aq. reaction forming Zr(OH)3(OOH) plus Zr(OH)3(NH2) from H2O2 plus Zr(OH)3(NHZr(OH)3), 1 M undissociated species in pure water, implicit solvent only by ωB97M-V/SMD//B3LYP-D4 (remark: checked against only a few measurements) => ΔrG(25 °C) -77.3 kJ mol⁻¹, electronic energy of reaction -69.0 kJ mol⁻¹
the aqueous reaction HF + SiF(OH)(SiH3)2 → SiF2(OH)(SiH3) + SiH4, undissociated molecules at 1 mol/L in pure water, no explicit solvent by DLPNO-CCSD(T)/CBS//B3LYP-D4 plus ωB97M-V/SMD solvation (remark: checked against only a few measurements; the continuum hydrates HF too weakly) => ΔrG(25 °C) -158.1 kJ mol⁻¹
HF + Ge(OH)3(GeH3) reaction yielding GeH4 + GeF(OH)3 in water, 1 M undissociated species in pure water, implicit solvent only by r²SCAN-D4/SMD//B3LYP-D4 (remark: checked against only a few measurements; the continuum hydrates HF too weakly) => ΔrG(25 °C) -33.6 kJ mol⁻¹
H2O + Si(OH)3(OSiH3) reaction yielding SiH3(OH) + Si(OH)4 in water, 1 M undissociated species in pure water, implicit solvent only by r²SCAN-D4/SMD//B3LYP-D4 (remark: checked against only a few measurements) => ΔrG(25 °C) 3.9 kJ mol⁻¹
aqueous reaction Si(OCH3)3(CH2OC(O)(C(CH3)(=CH2))) + H2O → Si(OH)(OCH3)2(CH2OC(O)(C(CH3)(=CH2))) + CH3OH, 1 M undissociated species in pure water, implicit solvent only by ωB97M-V/C-PCM//B3LYP-D4 (remark: checked against only a few measurements) => ΔrG(25 °C) -15.4 kJ mol⁻¹
reaction in water from reactants H3PO4 and Si(OSiH3)3(NHSiH3) to products SiH3(NH2) and Si(OSiH3)3(OP(O)(OH)2), 1 M undissociated species in pure water, implicit solvent only by r²SCAN-D4/SMD//B3LYP-D4 (remark: checked against only a few measurements) => ΔrG(25 °C) -27.9 kJ mol⁻¹
H2O + Si(OSiH3)4 reaction yielding SiH3(OH) + Si(OH)(OSiH3)3 in water, 1 M undissociated species in pure water, implicit solvent only by ωB97M-V/C-PCM//B3LYP-D4 (remark: checked against only a few measurements) => ΔrG(25 °C) 8.5 kJ mol⁻¹
reaction in water from reactants H3PO4 and Ge(OH)4 to products H2O and P(O)(OH)2(OGe(OH)3), 1 M undissociated species in pure water, implicit solvent only by DLPNO-CCSD(T)/CBS//B3LYP-D4 plus ωB97M-V/SMD solvation (remark: checked against only a few measurements) => ΔrG(25 °C) 6.2 kJ mol⁻¹
the aqueous reaction CH3C(O)OOH + H16OSi10 (SMILES O[Si]12[SiH2][SiH]3[SiH2][SiH]([SiH2][SiH]([SiH2]3)[SiH2]1)[SiH2]2) → CH3COOH + H16O2Si10 (SMILES O[Si]12O[SiH2][SiH]3[SiH2][SiH]([SiH2][SiH]([SiH2]3)[SiH2]1)[SiH2]2), undissociated molecules at 1 mol/L in pure water, no explicit solvent by ωB97M-V/C-PCM//B3LYP-D4 (remark: checked against only a few measurements) => ΔrG(25 °C) -503.0 kJ mol⁻¹
reaction in water from reactants Si(NH2)4 and H2SO4 to products NH3 and Si(NH2)3(OS(O)2(OH)), 1 M undissociated species in pure water, implicit solvent only by ωB97M-V/SMD//B3LYP-D4 (remark: checked against only a few measurements) => ΔrG(25 °C) -129.5 kJ mol⁻¹, electronic energy of reaction -141.3 kJ mol⁻¹
H2O2 + Ge(SiH3)(OSiH3)3 reaction yielding H2O + Ge(OSiH3)4 in water, 1 M undissociated species in pure water, implicit solvent only by ωB97M-V/C-PCM//B3LYP-D4 (remark: checked against only a few measurements) => ΔrG(25 °C) -435.2 kJ mol⁻¹
the aqueous reaction Si(CH3)2(OCH2CH3)(CH2OC(O)(C(CH3)(=CH2))) + H2O → Si(OH)(CH3)2(CH2OC(O)(C(CH3)(=CH2))) + CH3CH2OH, undissociated molecules at 1 mol/L in pure water, no explicit solvent by r²SCAN-D4/SMD//B3LYP-D4 (remark: checked against only a few measurements) => ΔrG(25 °C) -11.4 kJ mol⁻¹
S(O)2(OH)(OOH) + SiH2(SiH3)2 reaction yielding H2SO4 + SiH2(SiH3)(OSiH3) in water, 1 M undissociated species in pure water, implicit solvent only by LC-ωPBE-D3(BJ)/SMD//B3LYP-D4 (remark: checked against only a few measurements) => ΔrG(25 °C) -504.8 kJ mol⁻¹
the aqueous reaction H3PO4 + Ti(OH)3(OHf(OH)3) → P(O)(OH)2(OHf(OH)3) + Ti(OH)4, undissociated molecules at 1 mol/L in pure water, no explicit solvent by LC-ωPBE-D3(BJ)/SMD//B3LYP-D4 (remark: checked against only a few measurements) => ΔrG(25 °C) -14.4 kJ mol⁻¹
H2O2 + SiH2(SiH3)2 reaction yielding H2O + SiH(OH)(SiH3)2 in water, 1 M undissociated species in pure water, implicit solvent only by LC-ωPBE-D3(BJ)/SMD//B3LYP-D4 (remark: checked against only a few measurements) => ΔrG(25 °C) -399.4 kJ mol⁻¹
the aqueous reaction H2O + Si(OH)(SiH3)2(SnH3) → Si(OH)2(SiH3)(SnH3) + SiH4, undissociated molecules at 1 mol/L in pure water, no explicit solvent by ωB97M-V/C-PCM//B3LYP-D4 (remark: checked against only a few measurements) => ΔrG(25 °C) -102.5 kJ mol⁻¹
conversion of Zn(OH)(OIn(OH)2(H2O))(H2O)2 into In(OH)3(H2O) and ZnCl(OH)(H2O)2 by reaction with HCl in water, 1 M undissociated species in pure water, implicit solvent only by r²SCAN-D4/SMD//B3LYP-D4 (remark: checked against only a few measurements) => ΔrG(25 °C) -39.9 kJ mol⁻¹
aq. reaction forming Ge(OH)3(ONH2) plus Ge(OH)4 from NH2OH plus Ge(OH)3(OGe(OH)3), 1 M undissociated species in pure water, implicit solvent only by ωB97M-V/SMD//B3LYP-D4 (remark: checked against only a few measurements) => ΔrG(25 °C) 6.5 kJ mol⁻¹, electronic energy of reaction 16.2 kJ mol⁻¹
solution-phase process SiF(NH2)2(N(SiH3)2) + H2O → SiF(OH)(NH2)2 + SiH3(NHSiH3) (solvent: water), 1 M undissociated species in pure water, implicit solvent only by LC-ωPBE-D3(BJ)/SMD//B3LYP-D4 (remark: checked against only a few measurements) => ΔrG(25 °C) -33.9 kJ mol⁻¹
reaction of Ti(OH)3(NHTi(OH)3) with CH3COOH in water to give Ti(OH)3(OC(O)(CH3)) and Ti(OH)3(NH2), 1 M undissociated species in pure water, implicit solvent only by PBE0-D3(BJ)/SMD//B3LYP-D4 (remark: checked against only a few measurements) => ΔrG(25 °C) -62.6 kJ mol⁻¹
conversion of Ga(OH)2(OGaF(OH)(H2O))(H2O) into GaF2(OH)(H2O) and Ga(OH)3(H2O) by reaction with HF in water, 1 M undissociated species in pure water, implicit solvent only by DLPNO-CCSD(T)/CBS//B3LYP-D4 plus ωB97M-V/SMD solvation (remark: checked against only a few measurements; the continuum hydrates HF too weakly) => ΔrG(25 °C) -1.2 kJ mol⁻¹
aq. reaction forming GeF2(OH)(OOH) plus Ge(OH)4 from H2O2 plus Ge(OH)3(OGeF2(OH)), 1 M undissociated species in pure water, implicit solvent only by DLPNO-CCSD(T)/CBS//B3LYP-D4 plus ωB97M-V/SMD solvation (remark: checked against only a few measurements) => ΔrG(25 °C) 24.6 kJ mol⁻¹